Simulation summary

formula  space group  case  functional  remark  electronic density of states near the Fermi level (within about 0.4 eV) [states/eV per atom]
MoNbSSe₃  P3m1, No. 156  tantalum substitutional on niobium (Ta(Nb)) (next to 3 S and 3 Se), 16.7% Ta doping  PBE+D3(BJ)  -  0.372
Ga4P3N  P-43m  -  DFT-PBEsol  doubtful  0.042